Computed values

crystal	space group	case	theory	density of states within about 0.4 eV of the Fermi level [states/eV per atom]
hexagonal Ni3AuIn2	P-6m2	neutral missing In atom (9-fold site), 36-atom cell	HSE06 hybrid DFT	0.449